Within GGA-PBEsol, scandium tantalate (P-4m2) is found to have a me* of 0.65 m₀.

Within GGA-PBE, HfSnSi2O8 (I-4m2) is found to have a me* of 0.41 m₀.

Within rev-vdW-DF2, Ga2B2N3As (Pmm2) is found to have a me* of 0.55 m₀.

Within SCAN, ScAlN2 (Cm) (-0.5% biaxial strain in the (010) plane) is found to have a me* of 1.10 m₀.

Within GGA-PBEsol, CdMgGe2O6 (Pmn21) is found to have a me* of 0.27 m₀.

GeBi3SbTe7 (P3m1) was studied in LDA, where its me* equals 0.11 m₀.

Within GGA-PBE, GaLiCs2Cl6 (Fm-3m) is found to have a me* of 0.49 m₀.

Within r2SCAN+D3(BJ), Sc4In3N7 (C2/m) is found to have a me* of 0.54 m₀.

Within GGA-PBEsol, ordered Ge0.5Sn0.5O2 (P63) is found to have a me* of 0.44 m₀.

Within WC, BTO (C2221) (uniaxial [001] strain of +0.5%) is found to have a me* of 0.83 m₀. Measurements on unstrained BaTiO3 (P4mm) find an electron mass of 6.5 m_e.

Sn3SiO8 (P2/m) (at 5 GPa) was studied in r²SCAN, where its me* equals 0.26 m₀.

Within WC, CuPt-ordered In0.5Ga0.5P (R3m) (uniaxial [0001] strain of +1.5%) is found to have a me* of 0.07 m₀. When In0.5Ga0.5P (partially ordered, R3m) is measured, the electron mass is 0.08 m_e (film, from linear shift of interface free-electron to acceptor line in GaAs/In0.5Ga0.5P heterostructure, magneto-photoluminescence).